First-principles data

Crystal  Space group  Case  Functional  Remark  Result
amorphous In-Ga-Zn oxide (In:Ga:Zn = 5:1:6)  -  metal with a share of the trapped electrons at an O vacancy holding one H (charge -1; with two electrons trapped on metals)  LAK ΔSCF on r2SCAN geometries  not checked against measurements; a learned potential made the glass; most sites may ionize in a larger cell; most sites are probably less stable than at charge +1  1σ scatter in ΔE_B(Ga 2p) over 5 sites where the atom is Ga 0.27 eV; 1σ scatter in ΔE_B(Zn 2p) over 11 sites where the atom is Zn 0.23 eV
oxygen vacancy (V_O) in the vicinity of the Al2O3/Al0.25Ga0.75N(0001) interface  -  3.1 Å into the amorphous Al2O3 from interface 1, the Ga face, (0001), of Al0.25Ga0.75N against Al2O3, at a site bonded to 3 Al  HISS  one site in one model; shallow levels aren't counted; a lower structure may be missing  energetically favoured charge state with E_F at the top of the Al0.25Ga0.75N valence band 2 e; q (E_F at Al0.25Ga0.75N CBM) 0.00 e
[Co(C2H3N3)2(H2O)4]3+ in water  -  octahedral, singlet, ligand bound by 2 ring N, protonated at ring N ×2; ligand, in any protonation state: 1,2,4-triazole  ωB97M-V/SMD//B3LYP-D4 with 12 explicit outer waters  -  total IAO charge on the outer water molecules 0.76 e
Si(110) surface with all other sites capped by H  -  band of the Si-Cl stretch of Cl bonded to Si (one mode per cell) at the reacting site after the step SnCl4(g) → SnCl3* + Cl* (at two bonded surface atoms (bare Si and bare Si)), 1.3 nm² cell  r2SCAN+rVV10  the product may have lower forms  mean bond distance of the stretching bonds 2.077 Å; Cartesian interatomic force constant along the bond 13.4 eV/Å²
moly disulfide (MoS2)  -  S PKA, 2H polytype, bonded to 3 Mo, 150-atom cell at 0 K, at r2SCAN+rVV10's lattice, kicked along [0.7 0.3 -1 0.48], 31° from pointing at a bonded neighbour, on a line that passes 0.8 Å from the S atom 4.4 Å ahead, one trajectory after a recoil of 51.4 eV  r2SCAN molecular dynamics  -  E_kin of the PKA at 38.92 fs 11.05 eV; E_kin of the PKA at 58.26 fs 7.59 eV; E_kin of the PKA at 87.22 fs 0.70 eV; E_kin of the PKA at 134.12 fs 1.12 eV; E_kin of the PKA at 197.11 fs 0.17 eV; E_kin of the PKA at 296.11 fs 0.17 eV
bare GaAs(110)  -  C atom (bonded to 3 H and N; one of 4 alike) of intact adsorbed SiMe2(NMe2)2, coverage 0.74 per nm²  PBEsol ΔSCF on r2SCAN+rVV10 geometries  its lab check passed, but had no case like this  binding energy E_b of the carbon 1s level with respect to the vacuum level of the surface without adsorbates (calibrated to one measured line) 290.87 eV
wurtzite GaN  P63mc  Pb on Ga's site, charge -1, atom: Ga with 4 N at 1.89 to 1.97 Å, 3.3 Å from the defect  HSE06 ΔSCF on r2SCAN geometries  such values missed their lab check, which had only other elements  Ga 2p core-level shift relative to the perfect crystal -0.51 eV
a-In–Ga–Zn–O with cation ratio In:Ga:Zn = 10:1:1  -  In atom (bonded to 5 O and 1 H; to 5 O without the defect; 2.02 Å from the defect) at two interstitial H from a split H2 (charge 0; as one H on metal and a hydroxyl; the metals nearest to either H are In at 1.9 Å, In at 2.0 Å, In at 2.5 Å, In at 2.6 Å and In at 2.7 Å)  LAK on r2SCAN geometries  such values missed their lab check, which had only other elements; a learned potential made the glass; the sign means little, as η is near 1  indium-115 quadrupolar coupling C_Q 209 MHz
ordered Hf0.5Zr0.5O2  Pc, #7  Zn_{Hf}, polar orthorhombic phase, Hf and Zr in alternate (001) planes, charge -1, spin 1/2, about C1 symmetry, nucleus: O with 2 Zr at 2.05 to 2.14 Å and 1 Hf at 2.15 Å, 2.77 Å from the atom with the most spin  DD-PBE0 on HSE06 geometries  this charge is never the stable one  isotropic hyperfine interaction with the oxygen-17 nucleus -5.23 MHz; ¹⁷O anisotropic hfi parameter (A∥ − a)/2 -4.57 MHz; nuclear quadrupole coupling constant of ¹⁷O 2.20 MHz; local spin population from Voronoi analysis 0.024 electrons
gas-phase protolysis Ti(NH2)2CpCl + NH3 → Ti(NH2)3Cp + HCl  -  -  PBE0-D3(BJ)//ωB97X-D3(BJ)  the same calculation in ωB97M-V missed its lab check on transition metals' reaction enthalpies  298 K reaction enthalpy 102.2 kJ mol⁻¹
the aqueous equilibrium [B(C6H5O2)(OH)2] ⇌ [B(C6H4O2)(OH)2]⁻ + H⁺  -  ligand, in any protonation state: catecholate  LC-ωPBE-D3(BJ)/SMD//B3LYP-D4 with no outer waters and a literature proton hydration energy  the same calculation in ωB97M-V/SMD missed its lab check; the method's mean absolute error on like measurements is 4.1 log units  pKa (25 °C) 3.0
Re atom occupying an Ta site in amorphous Ta4N  -  mean over sites  PBEsol on r2SCAN geometries  not checked against measurements; a learned potential made the glass; some hops differ from the host atom's; sites were chosen for an easy hop of the host's atom  energy gained on bringing a Ta vacancy from far away to a neighbouring site -0.27 eV; vacancy-mechanism activation energy referenced to Ta self-diffusion, ΔE_m − E_b with E_b positive for attraction 1.04 eV